Computed values

Calculations on LaY3O6 (Cm) with GGA-PBEsol yield a mean distance from La to its 7 nearest neighbours of 2.465 Å and a mean distance from Y to its 7 nearest neighbours of 2.382 Å.